First-principles data

mono-H-terminated Si(100)-(2×1) (one H bonded to each dimer atom), etch step (*Si)SiF3 + HCl(g) → *SiH + SiClF3(g) (HCl breaking the last Si-Si back bond; once the site has reacted with 2 HF), periodic surface cell, 1.18 nm² in area
functional: rev-vdW-DF2//r2SCAN+rVV10
remark: not checked against measurements; other bonds change too
ΔE_rxn (separated reactants → adsorbed products, before desorption): -0.32 eV

the Σ41 (910)[001] symmetric tilt grain boundary in bcc Nb
functional: RPBE
remark: not checked against measurements; may depend on the cell's size
ideal work of separation: 3.71 J/m2

quartz (silicon(IV) oxide) [P3_221], Al–As complex (Al_Si–As_Si), charge +1, spin 1/2, about C1 symmetry, nucleus: Al with 4 O at 1.68 to 1.81 Å, part of the defect, 1.81 Å from the atom with the most spin
functional: hybrid DFT (HSE06)
remark: HSE06, which gave the structure, may spread the hole too far; the isotropic part lacks core polarization
smallest-magnitude principal component of A(²⁷Al): -24.7 MHz
principal ²⁷Al hyperfine coupling of second-largest magnitude: -26.8 MHz
largest-magnitude principal component of A(²⁷Al): -27.5 MHz

AlN(10-10), with one NH2 on each top Al and one H on each top N, band of the antisymmetric N-H stretch of weakly hydrogen-bonded NH2 bonded to Al (6 modes per cell) at the reacting site before the step N-H* + HfCl4 → N-HfCl3* + HCl, 0.9 nm² cell
functional: r2SCAN+rVV10
intensity-weighted band center in the harmonic approximation: 3554 cm⁻¹
harmonic wavenumber with deuterium substituted for hydrogen: 2612 cm⁻¹

fluorinated (111)-oriented slab of bixbyite In2O3 with 3.4 × 10¹⁴ fluorine atoms per cm², reaction In* + 3 F* + 3 CH4(g) → In vacancy + In(CH3)3(g) + 3 HF(g) at a top In atom (originally bonded to 3 O and 3 F), periodic surface cell, 1.78 nm² in area
functional: ωB97M-V//r2SCAN+rVV10
remark: r2SCAN+rVV10 missed its lab check on which materials etch
ΔE_overall per atom removed: 9.13 eV

head-to-tail 90° domain wall on the (011) plane in Pca21 ZrO2, a twin that exchanges b and c, by the operation (a,c,-b)
functional: DFT (PBEsol)
remark: not checked against measurements
areal energy density of the domain wall: 502.8 mJ/m²
E_b for whole-wall migration by one step, oxygen staying within its cation tetrahedron: 94.2 mJ/m²
ΔP across the domain wall with O confined to its cation tetrahedron: 77.1 μC/cm²

an adlayer of CHC on Ir(111), 1.03 nm² cell
functional: rev-vdW-DF2
remark: the surface itself rearranges; at best metastable in rev-vdW-DF2; a forced packing, past saturation
work function for an areal density of 9.7 adsorbates per nm²: 4.12 eV
average Bader charge per adsorbate at a coverage of 9.7 nm⁻²: -0.35 e

CH2NH adsorbate on the N/Ti-terminated TiN(100) facet
functional: optB88-vdW//rev-vdW-DF2
remark: the same calculation in rev-vdW-DF2 missed its lab check
chemisorption or physisorption energy (negative if bound): -1.09 eV
formation energy E_f with respect to gaseous CH4, NH3 and H2: 1.25 eV

Mo(110) with one threefold-site O atom per two top-layer Mo atoms (2×1 periodicity), N atom (bonded to 2 C and Zr, and to Mo of the surface) of intact adsorbed Zr(NMe2)4, surface coverage 0.89 nm⁻²
functional: PBEsol ΔSCF on r2SCAN+rVV10 geometries
remark: not checked against measurements; partly dissociated, with a bond stretched by over 18%
N 1s CLS vs. N bonded to 2 C and Zr in gaseous tetrakis(dimethylamido)zirconium(IV), aligned to the vacuum level by adding the adsorbate-free slab's work function: 0.47 eV

wurtzite-structure Al0.67Sc0.33N with 50% of its cation sites occupied by Ga, cell and ions relaxed to zero stress, single Ga24Sc16Al8N48 SQS cell
functional: DFT (r2SCAN)
a-axis lattice constant: 3.292 Å
c-axis lattice parameter: 5.169 Å

beta-Si3N4 [P63/m], interstitial N, charge +1, C1 symmetry, local vibrational mode: the highest of 2, mainly a stretch of N-N
functional: DFT (r2SCAN)
remark: the structure may be metastable in r2SCAN
ω_harm: 1648 cm⁻¹
harmonic vibrational frequency with the defect's ¹⁴N replaced by ¹⁵N: 1620 cm⁻¹
harmonic vibrational wavenumber after ¹⁴N → ¹⁵N isotopic substitution of one N atom 1.25 Å from the defect's N: 1621 cm⁻¹

Si0.5Ge0.5(100)-2×1 surface with one hydrogen atom bonded to each end of every dimer, reaction Si-H* + SiH3Me → Si-SiH2Me* + H2 (SiH3Me = methylsilane), 1.22 nm² of surface per supercell
functional: HSE06-D3(BJ)//r2SCAN+rVV10
remark: not checked against measurements; one random arrangement of the alloy; other bonds change too
final-state energy with products adsorbed, relative to reactants at infinite separation: -0.39 eV
overall energy change of reaction from isolated reactants to isolated products: -0.33 eV
desorption energy of the gaseous by-product: 0.07 eV